[r²SCAN+rVV10] cesium iridium oxide (Cs4IrO4) (C2/m, no. 12), (010) face: ionisation potential from a semi-local functional = 3.36 eV, semilocal EA = 2.36 eV
[r²SCAN+rVV10] barium lead oxide (BaPbO2) (C2/c, no. 15), (001) face, atoms: as cut, against: Si: ionisation potential from a semi-local functional = 3.83 eV, semilocal EA = 1.83 eV
[r²SCAN+rVV10] titanium tin oxide (Ti3Sn2O10) (P-421m, no. 113), (110) face, against: TiO2: ionisation potential from a semi-local functional = 7.58 eV, semilocal EA = 5.19 eV
[r²SCAN+rVV10] titanium tin oxide (Ti3SnO8) (Cmmm, no. 65), (100) face (remark: edges about 0.5 eV deeper on a face of like energy): ionisation potential from a semi-local functional = 7.30 eV, semilocal EA = 5.11 eV
[r2SCAN] (010) Al2MgGeN4 surface (Pmn21, no. 31), atoms: as cut: ionisation potential from a semi-local functional = 6.14 eV, semilocal EA = 2.03 eV
[r²SCAN+rVV10] (111) cubic dimagnesium silicide surface, atoms: as cut: ionisation potential from a semi-local functional = 2.98 eV, semilocal EA = 2.58 eV
[r²SCAN+rVV10] cesium yttrium mercury sulfide (CsYHgS3) (Cmcm, no. 63), (010) face, atoms: as cut: ionisation potential from a semi-local functional = 3.05 eV, semilocal EA = 0.57 eV
[r²SCAN+rVV10] (10-110) PbBa2B6O12 surface (R-3c, no. 167): ionisation potential from a semi-local functional = 5.61 eV, semilocal EA = 1.06 eV